DFT results

copper fluoride CuF3 (space group C2/m) by PBEsol+SOC => net magnetization 0.50 μB/atom
ScPtZn intermetallic (space group Cmcm) by PBEsol => DOS near EF (about ±0.4 eV) 0.490 states/eV per atom